Task: estimate the ωB97M-V//ωB97X-D3(BJ) result for the gas-phase ligand exchange via proton transfer Ti(CH3)Cl3 + (CH3)2NNH2 → Ti(CH3N(CH3)NH)(CH3)Cl2 + HCl (remark: this method missed its lab check on transition metals' reaction enthalpies).
Answer: ΔH_r(T = 298 K) 12.3 kJ mol⁻¹, reaction Gibbs free energy (T = 100 °C, p = 1 bar) 23.0 kJ mol⁻¹, reaction Gibbs free energy (T = 200 °C, p = 1 bar) 26.0 kJ mol⁻¹, reaction Gibbs free energy (T = 300 °C, p = 1 bar) 28.9 kJ mol⁻¹ and reaction Gibbs free energy (T = 400 °C, p = 1 bar) 31.6 kJ mol⁻¹

Task: estimate the r2SCAN+rVV10 result for the band of the bend of NH bonded to Ga and Si (the lower in wavenumber of 2 such; one mode per cell) at the reacting site after the step N-H* + SiMe3(NMe2) → N-SiMe3* + HNMe2 on GaN(10-10), with one NH2 on each top Ga and one H on each top N (1.0 nm² cell) (remark: not checked against measurements; the product may have lower forms).
Answer: IR intensity per cell from the dynamic dipole normal to the surface 2.9 km/mol

Task: estimate the RPBE//r2SCAN+rVV10 result for the etch step *OH + *OH → *O + H2O(g) (H2O forming from OH and a neighbouring OH; once the site has reacted with 2 HBr) on clean (001) facet of m-ZrO2 (1.07 nm² supercell) (remark: not checked against measurements; a higher saddle may lie on the way; the initial surface may have a lower form; the saddle covers only a later part of the step; the surface is metastable, as it has a lower form).
Answer: ΔE‡ relative to the initial state 0.14 eV and largest cumulative energy rise from any state to a later one on the reaction and desorption pathway 0.61 eV

Q: What does rev-vdW-DF2 give for the Al2Se3/Al2Se3 bilayer with α-In2Se3-type layers, sixfold sides facing each other and stacking sequence AbBcA BaCcB (stacking listed bottom to top, anions in uppercase) (remark: not checked against measurements; sensitive to the choice of valence shells)?
A: The interlayer spacing d (between the facing atomic planes) is 3.224 Å.